Computed values

Task: estimate the DFT (PBEsol) result for Pca2₁ Hf0.5Zr0.5O2 with an uncompensated oxygen-vacancy concentration of 3.12% of the O sublattice ((111) film, biaxial strain ε = 0%, one Hf16Zr16O62 quasirandom cell, lowest-lying unconstrained +P to −P path found, 32 f.u.) (remark: not checked against measurements; a path that begins at a vacancy wasn't tried).
Answer: activation barrier for ferroelectric switching 52.8 meV per formula unit